Calculated properties

crystal; space group; case; theory; remark; result
Ti2Pt3Se10; C2/m; sheet, 1 layer; EV93; -; theoretical band gap 0.29 eV
monoclinic HgCdMgTe3; Cm; -; DFT-PBEsol; -; "v_t (polycrystal) 1.493 km/s; Θ_D (elastic) 154.3 K"
monoclinic Ti2La2SiO9; C2/m; Ca substituting for La (Ca_La) (19-fold site), 1 in 4; mBEEF; -; "total spin moment per cell 1 μB; maximum local spin moment 0.443 μB"
monoclinic Mn2TiS6; C2/m; freestanding sheet, 2 layers; rVV10; -; "DOS within ~0.2 eV of E_F 0.231 states/eV per atom; spin polarization around the Fermi energy -30.03 %; maximum local spin moment 2.755 μB"
monoclinic PtSn2HfSe8; Cm; freestanding sheet, 2 layers; DFT (LDA); -; theoretical E_g (direct) 0.925 eV
hexagonal InZr3Hf3; P63/m; Pb substituting for In (Pb_In), 1 in 4; DFT (LDA); -; DOS within ~0.4 eV of E_F 1.105 states/eV per atom
orthorhombic InSb; Cmcm; Co substituting for In (Co_In) (site 1 of 2), 16.7% Co; DFT-HSE06; doubtful: the cells may differ in a second way, such as a distortion that only some of them made, so their differences needn't come from the stated change; DOS within ~0.4 eV of E_F 0.350 states/eV per atom
tetragonal ZnAu2Ni(110) surface; P4mm; 8.1 Å film; DFT-PBEsol; -; specific surface energy 1.39 J/m²
tetragonal Zr2HfCN2(110) surface; I4/mmm; 11.4 Å film; MS0; -; theoretical band gap 0.00 eV
rhombohedral GaIn3AsSb3(11-20) surface; R3m; 8.9 Å film; DFT-HSE06; -; ionisation energy 5.00 eV
SnGeTe3; Ima2; -; DFT (LDA); -; "DOS within ~0.2 eV of E_F 0.390 states/eV per atom; Hill shear modulus 17.37 GPa; isotropic Young's modulus in the Voigt–Reuss–Hill (VRH) scheme 44.32 GPa; isotropic Poisson ratio (VRH) 0.276; longitudinal sound speed in the polycrystalline material 3.004 km/s; v_t (polycrystal) 1.672 km/s"
monoclinic W2LuKO8; C2/c; neutral Lu self-interstitial (Lu_i), 48-atom cell, from the pure elements; DFT-r2SCAN; -; formation energy 1.03 eV
orthorhombic Mo2Ag3CuTe8; F222; -; rev-vdW-DF2; -; excess enthalpy over a mechanical mixture of P-42m Cu2MoTe4 and P-42m Ag2MoTe4 0.040 meV per atom
stannite-type HgCu2GeS4; -; Na substituting for Ge (Na_Ge), 1 in 4; DFT-PBEsol; doubtful; total spin moment per cell 1.009 μB
rhombohedral Sn4AuNi2; R-3m; Zn substituting for Au (Zn_Au), 1 in 4; DFT-r2SCAN; doubtful; substitution energy E_sub 0.39 eV
ZnSnSeTe; -; neutral missing Zn atom (v_Zn) in a sheet, 36-atom cell; SOGGA; -; "theoretical widest gap in the density of states around E_F 0.988 eV; theoretical energy separation between the highest filled and lowest empty states 0.000 eV"
tetragonal Sn4ZnRu; I4/mcm; neutral missing Zn atom (v_Zn), 24-atom cell; DFT-HSE06; doubtful; DOS within ~0.4 eV of E_F 0.203 states/eV per atom
La4GaSb; C2/c; (100) surface, 4.1 Å film; DFT-r2SCAN; -; "average nearest-neighbor distance 3.020 Å; film thickness t from the outermost nuclear positions 2.765 Å; closest atom–atom distance 2.812 Å"
V3Al; Pm-3n; Ru substituting for Al, 1 in 8; DFT-r2SCAN; -; "DOS within ~0.4 eV of E_F 1.193 states/eV per atom; spin polarization around the Fermi energy -7.17 %; total spin moment per cell 8.03 μB; maximum local spin moment 0.316 μB"
monoclinic Ti5NaSe8; C2/m; neutral missing Se atom (v_Se) (site 3 of 4), 28-atom cell; HSE12s; -; DOS within ~0.4 eV of E_F 0.371 states/eV per atom
monoclinic ZrTeSe4; P2/m; -; rev-vdW-DF2; -; atomic volume 26.8 Å³/atom
monoclinic Ga2InP2Sb(010) surface; Cm; 8.2 Å film; SCAN+rVV10; -; electron affinity 3.99 eV
SnTeS4; -; neutral missing Te atom (v_Te) in a sheet, 36-atom cell; rev-vdW-DF2; -; ionisation energy 6.31 eV
NiAs-type AlAs; -; -; N12; -; DOS within ~0.4 eV of E_F 0.209 states/eV per atom